Simulation summary

BaN2 in P3121, wavelength: 633, thickness: 10
functional: r²SCAN, from the optical spectrum
plasma energy of the free electrons: 3.87 eV

Ba2PbBiO6 in Fm-3m
functional: r²SCAN, from the optical spectrum
plasma energy of the free electrons: 3.66 eV

Nb13Pt3 in Fm-3, wavelength: 633, thickness: 10
functional: r²SCAN, from the optical spectrum
plasma energy of the free electrons: 2.55 eV

K5Sb4 in C2/m
functional: r²SCAN+rVV10, from the optical spectrum
plasma energy of the free electrons: 1.21 eV

NiPd2Te6 in P-3m1, wavelength: 633, thickness: 10
functional: r²SCAN+rVV10, from the optical spectrum
plasma energy of the free electrons: 4.96 eV

ScBr2 in P-3m1, wavelength: 633, thickness: 10
functional: r²SCAN+rVV10, from the optical spectrum
plasma energy of the free electrons: 2.99 eV

Ba6PdPt in R-3
functional: r²SCAN, from the optical spectrum
plasma energy of the free electrons: 2.06 eV

CaY2Te3 in P-3m1
functional: r²SCAN+rVV10, from the optical spectrum
plasma energy of the free electrons: 3.10 eV

Li3Sn in P3m1
functional: r²SCAN, from the optical spectrum
plasma energy of the free electrons: 3.27 eV

MgN6 in P63/m, wavelength: 800, thickness: 10
functional: PBEsol, from the optical spectrum
plasma energy of the free electrons: 2.19 eV

Ba5Mg30P7 in P4/mmm, wavelength: 532, thickness: 10
functional: PBEsol, from the optical spectrum
plasma energy of the free electrons: 3.86 eV

Li5BaHg2 in R-3m, wavelength: 555, thickness: 10
functional: r²SCAN, from the optical spectrum
plasma energy of the free electrons: 4.08 eV